First-principles data

ordered TiS1.25Te0.75 (P3m1) by BEEF-vdW -> volume 24 Å³/atom
C1 Ga2 Hf6 (P4/mmm) by PBEsol -> elastic constant C33 191.1 GPa, elastic constant C44 74.14 GPa, Poisson's ratio (Hill average) 0.273, longitudinal speed of sound in a polycrystal 4.298 km/s, transverse speed of sound in a polycrystal 2.404 km/s, elastic Debye temperature 303.0 K
C4 Ta3 Zr1 (Cmmm) by HSE06 -> density of states within about 0.2 eV of the Fermi level 0.244 states/eV per atom
Ge7 S2 Se1 Te4 (R3m) by r2SCAN -> volume 25 Å³/atom
Ga1 In1 O8 Sb2 (P-1) by WC -> calculated band gap 1.0 eV
S5 Se1 Zn6 (C222) by r2SCAN -> formation energy -1.0 eV/atom
ordered CdSe0.375Te0.625 (P3m1) by PBEsol -> formation energy -0.4 eV/atom
Cd4 Mg2 Se7 Zn1 (R3m) by r2SCAN -> lowest optical phonon at the zone centre (negative if imaginary) 20.78 cm⁻¹, mean lattice thermal conductivity at 300 K 5.164 W/(m K), lattice thermal conductivity across the c axis at 300 K 5.611 W/(m K), lattice thermal conductivity along the c axis at 300 K 4.271 W/(m K), mean lattice thermal conductivity at 300 K with a single isotope of each element 5.314 W/(m K)
Ge3 S4 Te2 (P-3m1), at the lattice parameters of Hf3S4Te2 by HSE06 -> density of states within about 0.2 eV of the Fermi level 0.541 states/eV per atom
Ag6Ga (C2/m) by PBEsol -> elastic Debye temperature 222.1 K
P2 Ta1 V1 (P-3m1) by PBEsol -> formation energy -0.9 eV/atom
Ga1 In1 O8 V2 (C2/m) by PBEsol+U (remark: doubtful) -> hole mass (harmonic mean over directions) 1.878 m_e
Ag1 Mg2 Sc1 (P4/mmm) by r2SCAN -> density of states within about 0.4 eV of the Fermi level 0.646 states/eV per atom
VWIrAu (Pmmm) by LDA -> density of states within about 0.2 eV of the Fermi level 0.686 states/eV per atom, mean Fermi velocity 3.930 10⁵ m/s
SnTi2Te6 (C2/m) by rVV10 -> bulk modulus 30 GPa
Cl6 Cs2 Na1 Rh1 (Fm-3m) by PET-MAD-S 1.6 (machine-learned potential) -> shear modulus (Hill average) 15.69 GPa, Young's modulus (Hill average) 38.85 GPa, elastic constant C11 46.47 GPa, elastic constant C12 13.82 GPa, elastic constant C44 15.28 GPa, Poisson's ratio (Hill average) 0.238